Computed values

SiMe3(NMe2) adsorbed on InP(100)-(2×2), ending in P dimers with one H each, coverage 0.72 per nm², intact by r²SCAN+rVV10 -> minimum nonbonded N(ads)···H(surf) distance 2.04 angstrom